Computed values

| Crystal | Space group | System | Functional | Result | lab value |
|---|---|---|---|---|---|
| CoOs$_2$P$_6$ (cobalt osmium phosphide) | #2 | - | r²SCAN | bulk modulus K 202 GPa | - |
| Nb$_4$BAs$_3$(10$\bar{1}$0) surface | #194 | - | GGA-PBEsol | work function Φ 4.51 eV | - |
| WHfRbCsB2O9 | Cc | - | r²SCAN | net spin moment 0.00 μB per atom | - |
| LaMg$_2$NbN$_4$ (lanthanum magnesium niobium nitride) | #31 | - | a fit to the RPA's screening (on r2SCAN's bands) | inverse range of the dielectric screening 1.32 Å⁻¹ | - |
| Na2Li4GeSbS2 | I-4m2 | - | r²SCAN | transparency bandwidth above the lowest plasmon energy 0.00 eV; hyperbolic bandwidth 2.51 eV; chroma in the L*a*b* color space 14; L* value 78; CIELAB a* -1; CIELAB yellow-blue coordinate b* 14 | - |
| zinc silicon arsenide | #33 | - | HSE | atomic volume 21.7 Å³ per atom | - |
| BaLa$_2$ZnS$_5$ (barium lanthanum zinc sulfide) | #140 | - | AMSET without the carriers' screening of phonons (r2SCAN's bands fitted to HSE06's, with spin-orbit coupling) | relative contribution of polar optical phonons to electron scattering in the pure crystal at 900 K 99 %; ratio of the maximum n-type power factor along the best axis to the worst-axis power factor at the same carrier concentration (AMSET, 900 K) 28.2; AMSET power factor at 900 K and optimal electron doping along the most favourable axis 3.9 μW/(cm K²); electron conductivity σ$_n$ at 900 K (10¹⁹ electrons/cm³, AMSET) 8 S/cm; μ$_e$ (n = 10¹⁹ cm⁻³, 900 K, AMSET) 5 cm²/Vs | - |
| C40 tungsten disilicide(11$\bar{2}$1) surface | - | - | r²SCAN | surface energy σ 2.05 J m-2 | - |
| carbon disulphide | #64 | - | BSE on r2SCAN | linear dichroism in C K-edge XAS 9.50 Mb; energy of the first C K-edge peak below the conduction band minimum (BSE) 4.2 eV | - |
| post-perovskite gallia | - | non-spin-polarized | r2SCAN+U | enthalpy of formation -1.89 eV/atom | Ga2O3 (β, monoclinic, C2/m): formation enthalpy -1089.1 kJ/mol |
| Dy2MoO6 | C2/c | - | r2SCAN+U | enthalpy of formation -3.21 eV/atom | - |
| BeGa$_2$O$_4$ (beryllium gallium oxide) | #122 | - | HISS | calculated HISS band gap 5.87 eV; offset of the lowest direct gap above the band gap calculated with HISS 0.00 eV | - |